DFT results

r²SCAN gives monoclinic Dy2O3 in C2/m a static dielectric constant ε0 of 21.3. When Dy2O3 (Ia-3) is measured, the static permittivity is 12.1 (293 K, at 0.5 to 1.5 MHz).

r²SCAN gives strontium oxide (SrO) in #194 a static dielectric constant ε0 of 15.4. Experiment gives SrO (rocksalt, Fm-3m) a static permittivity of 13.1.

r2SCAN+U and HSE06 predicts that BaCoO5Te in #15 (remark: has imaginary modes) has a static dielectric constant ε0 of 11.9.

r²SCAN predicts that TeO2 in C2 has a static dielectric constant ε0 of 17.4. In experiments on TeO2 (P41212), the static permittivity is 23.4 (single crystal, 298 K).

r2SCAN and r2SCAN+rVV10 predicts that strontium calcium selenide (Sr2CaSe3) in #164 has a static dielectric constant ε0 of 10.4.

r²SCAN gives C2InLiN4 in #60 a static dielectric constant ε0 of 13.2.

r2SCAN+U and HSE06 predicts that barium iron fluoride (Ba2FeF6) in #64 has a static dielectric constant ε0 of 8.6.

r2SCAN+U and HSE06 gives Ag2O8P2V in #14 a static dielectric constant ε0 of 8.7.

r²SCAN predicts that Ti2Pt2InSb in I-42d has a static dielectric constant ε0 of 24.9.

r²SCAN predicts that pyrite-type CdS2 in #205 has a static dielectric constant ε0 of 13.0.

r2SCAN+U+rVV10 and PBEsol+U gives TlFeI3 in Pnma a static dielectric constant ε0 of 15.9.

r2SCAN and r2SCAN+rVV10 gives Cs4Bi2CdCl12 in R-3m a static dielectric constant ε0 of 8.5.

r2SCAN+U and HSE06 predicts that strontium iron niobium oxide (Sr2FeNbO6) in #87 has a static dielectric constant ε0 of 46.0. Experimentally, SrFe0.5Nb0.5O3 (alloy) has a static permittivity of 45 (ceramic, microwave frequency).

r2SCAN and r2SCAN+rVV10 predicts that Ba2CaIn2P4 in C2/m has a static dielectric constant ε0 of 20.4.

r²SCAN gives V2O5 in Cc a static dielectric constant ε0 of 25.0. In the lab, V2O5 (Pmmn) shows a static permittivity of 13.84.

r2SCAN and r2SCAN+rVV10 gives chalcopyrite In0.5Al0.5As in #122 a static dielectric constant ε0 of 12.3.

r²SCAN predicts that Li3AlGeO5 in Pna21 has a static dielectric constant ε0 of 6.1.

r2SCAN and r2SCAN+rVV10 predicts that CdClHO in #186 has a static dielectric constant ε0 of 7.8.

r²SCAN predicts that calcium hafnium zirconium nitride (Ca3HfZr2N6) in #12 has a static dielectric constant ε0 of 71.6.

r²SCAN gives K6Si2O7 in P21/c a static dielectric constant ε0 of 7.0.

r2SCAN and r2SCAN+rVV10 gives barium aluminum phosphide (Ba3AlP3) in #64 a static dielectric constant ε0 of 19.7.

r²SCAN gives O5SSn in #15 a static dielectric constant ε0 of 7.9.

r²SCAN predicts that TiMnPtAl intermetallic in #216 has a static dielectric constant ε0 of 44.8.

r2SCAN+U and HSE06 gives rubidium lithium vanadium chloride (Rb2LiVCl6) in #12 a static dielectric constant ε0 of 8.5.

r2SCAN and r2SCAN+rVV10 gives Ba2GeSe2Te2 in #11 a static dielectric constant ε0 of 12.4.

r²SCAN predicts that Ag2GeS2Se in #36 has a static dielectric constant ε0 of 11.0.

r2SCAN and r2SCAN+rVV10 predicts that Tl2(C2H2O4)(C2O4) in P21/c has a static dielectric constant ε0 of 10.1.

r2SCAN and r2SCAN+rVV10 gives AsInTeZn in #160 a static dielectric constant ε0 of 12.9.

r²SCAN predicts that SrCF in C2/m has a static dielectric constant ε0 of 7.3.

r2SCAN+U and HSE06 predicts that CrCl2 in Pnnm has a static dielectric constant ε0 of 6.5.

r²SCAN gives anti-bixbyite Ca3N2 a static dielectric constant ε0 of 12.3.

PBEsol+U gives copper vanadium oxide (CuV3O8) in #8 a static dielectric constant ε0 of 20.5.